Computed values

PET-OMat-S (machine-learned potential) predicts that ZrSnS4 (No. 115) has an incompressibility of 37 GPa.
SevenNet-0 (machine-learned potential) gives La2Li2HfZrPt4 (C222) an incompressibility of 82 GPa.
PET-OMat-S (machine-learned potential) predicts that TiRu6Al (Pmm2) has an incompressibility of 220 GPa.
SevenNet-l3i5 (machine-learned potential) gives D03 Fe3Ga an incompressibility of 142 GPa.
PET-MAD-S 1.6 (machine-learned potential) predicts that AlTa2W8 (No. 12) has an incompressibility of 207 GPa.
PET-OMat-S (machine-learned potential) gives W2MoSi2 (No. 127) an incompressibility of 225 GPa.
DFT (r2SCAN) gives CdSbSe2Cl (No. 12) an incompressibility of 28 GPa.
MACE-MPA-0 (machine-learned potential) gives Mg5Pd4Ni (No. 123) (remark: doubtful: it relaxed to a cell whose proportions differ from the given one's by over 8%) an incompressibility of 87 GPa.
MACE-MPA-0 (machine-learned potential) gives Ba5Sb2OSe (No. 123) an incompressibility of 32 GPa.
DFT (PBEsol) gives Ta5Nb3N8 (No. 38) an incompressibility of 356 GPa.
hybrid DFT (HSE06) predicts that Ta2V (I4/mmm) has an incompressibility of 202 GPa.
WC predicts that AgCu2PS4 (I-42m) has an incompressibility of 84 GPa.